When the (010) GeInTe3 surface [P21/m] (10.6 Å thick film) is calculated with hybrid DFT (HSE06) (remark: doubtful: it includes the strain energy of another functional's geometry), the surface formation energy is 0.24 J m⁻².
When the (100) Au2BaSbSn surface [I-4m2] (9.4 Å thick film) is calculated with PET-OMAD-S (machine-learned potential), the surface formation energy is 0.62 J m⁻².
We ran HISS on the (11-20) CdS2Sn surface [P63mc] (6.0 Å thick film) (remark: doubtful: it includes the strain energy of another functional's geometry) and found that its surface formation energy is 0.23 J m⁻².
When the (001) BCa2FN2 surface [Pnma] (14.9 Å thick film) is calculated with PET-MAD-S 1.6 (machine-learned potential), the surface formation energy is 0.92 J m⁻².
We ran MACE-MPA-0 (machine-learned potential) on the (100) CdGeNa2O4 surface [I-4] (10.3 Å thick film) and found that its surface formation energy is 0.81 J m⁻².
We ran BEEF-vdW on the (100) surface of NiZn13 [C2/m] (10.4 Å film) (remark: doubtful: it includes the strain energy of another functional's geometry) and found that its surface formation energy is 0.72 J m⁻².
We ran DFT (LDA) on the (001) MgSnZr surface [P4/nmm] (7.8 Å thick film) (remark: doubtful: it includes the strain energy of another functional's geometry) and found that its surface formation energy is 1.40 J m⁻².
We ran hybrid DFT (HSE06) on the (110) HgMgTlY surface [F-43m] (7.6 Å thick film) (remark: doubtful: it includes the strain energy of another functional's geometry) and found that its surface formation energy is 0.77 J m⁻².
When the (001) GeSe3Sr surface [C2/m] (4.7 Å thick film) is calculated with MS-B86bl (remark: doubtful: it includes the strain energy of another functional's geometry), the surface formation energy is 0.03 J m⁻².
We ran r²SCAN+SOC on the (100) AgAuBaGe2 surface [I-4m2] (4.6 Å thick film) and found that its surface formation energy is 0.74 J m⁻².
When the (10-10) Pb2SrTe3 surface [P-3m1] (11.9 Å thick film) is calculated with DFT-PBEsol, the surface formation energy is 0.53 J m⁻².
When the (001) Al6CuNi2Rh3 surface [C2/m] (18.7 Å thick film) is calculated with hybrid DFT (HSE06) (remark: doubtful: it includes the strain energy of another functional's geometry), the surface formation energy is 1.69 J m⁻².
When the (100) Fe5Rh surface [C2/m] (17.2 Å thick film) is calculated with DFT-PBEsol, the surface formation energy is 2.84 J m⁻².
We ran r²SCAN+SOC on the (11-20) ordered W0.5Mo0.5Ge surface [P-6m2] (11.1 Å thick film) (remark: doubtful: it includes the strain energy of another functional's geometry) and found that its surface formation energy is 2.18 J m⁻².
When the (11-20) surface of Ba2NiCu [R3m] (8.6 Å film) is calculated with HISS (remark: doubtful: it includes the strain energy of another functional's geometry), the surface formation energy is 0.49 J m⁻².
When the (010) surface of BaAu2GeTe4 [I222] (7.9 Å film) is calculated with PBEsol+D3(BJ) (remark: doubtful: it includes the strain energy of another functional's geometry), the surface formation energy is 0.48 J m⁻².
When the (11-20) surface of Cd5S2Se3 [R3m] (6.3 Å film) is calculated with DFT-PBEsol, the surface formation energy is 0.39 J m⁻².
When the (110) Ru2TaTi3 surface [P4/mmm] (6.5 Å thick film) is calculated with hybrid DFT (HSE06) (remark: doubtful: it includes the strain energy of another functional's geometry), the surface formation energy is 2.66 J m⁻².
When the (110) surface of Ga2PAs [Pca21] (9.6 Å film) is calculated with DFT-PBEsol, the surface formation energy is 0.77 J m⁻².
When the (111) surface of Ba2MgH6 [Fm-3m] (13.8 Å film) is calculated with DFT (r2SCAN), the surface formation energy is 0.32 J m⁻².
When the (100) Co2Ni3Pt5 surface [C2/m] (4.1 Å thick film) is calculated with EAM (force field), the surface formation energy is 2.81 J m⁻².
When the (11-20) surface of MgHgZn2S4 [R3m] (9.8 Å film) is calculated with DFT (r2SCAN), the surface formation energy is 0.40 J m⁻².
When the (010) FeNb2O6 surface [C2/m] (7.5 Å thick film) is calculated with hybrid DFT (HSE06), the surface formation energy is 0.79 J m⁻².
When the (101) SnV2 surface [I4/mmm] (9.1 Å thick film) is calculated with MACE-MPA-0 (machine-learned potential), the surface formation energy is 1.66 J m⁻².